DFT results

| crystal | symmetry | system | theory | remark | result | measured |
|---|---|---|---|---|---|---|
| ordered Ge0.5Si0.5O2 | #109 | - | DFT (PBE) | without LO-TO splitting | highest zone-center phonon 852 cm⁻¹ | - |
| SnO2 | #136 | in the RuO2 lattice | r2SCAN meta-GGA | without LO-TO splitting | highest zone-center phonon 965 cm⁻¹ | unstrained SnO2 (rutile, P42/mnm): highest zone-centre phonon 782 cm⁻¹ (single crystal, B2g) |
| Rh | - | - | DFT (PBE) | - | bulk modulus 259 GPa | bulk modulus 270.4 GPa (300 K) |
| GeSi2O6 | #5 | +2.4% [001] uniaxial strain | DFT (PBEsol) | - | volume 13.3 Å³ per atom | - |
| ordered TiGe0.5Si0.5 | #123 | under 8 GPa | revTPSS | - | density of states within about 0.2 eV of the Fermi level 0.544 states/eV per atom | - |
| ordered Sn0.25Ge0.25Si0.5O2 | #47 | - | mBJ | - | electron effective mass 0.35 electron masses | - |
| PdSeS | #14 | (010)-plane biaxial strain: -1.6% | DFT (PBEsol) | doubtful: the gap is so narrow that the bands may be inverted | hole mass (harmonic mean over directions) 0.703 m_e | - |
| HfSnGe2O8 | I-4 | +1.6% uniaxial strain along [001], other dimensions held | DFT (PBEsol) | - | electron effective mass 0.27 electron masses | - |
| GeSi2N4 | Cc | -0.75% biaxial strain in the (001) plane | mBJ | doubtful | hole mass (harmonic mean over directions) 1.481 m_e | - |
| TiRuO4 | #65 | (100)-plane biaxial strain: +3% | DFT (PBE) | - | magnetic moment 0.26 μB per atom | - |
| AgIn | P-6m2 | +1.5% uniaxial strain along [11-20] | r2SCAN meta-GGA | - | density of states within about 0.2 eV of the Fermi level 0.281 states/eV per atom; mean Fermi velocity 11.62 10⁵ m/s; energy relative to the unstrained cell 1.199 meV/atom; uniaxial stress, positive in tension 0.956 GPa | - |
| ordered AlP0.5As0.5 | #160 | (11-20)-plane biaxial strain: -2.4% | PBE+D4 | - | calculated smallest direct gap 2.060 eV | - |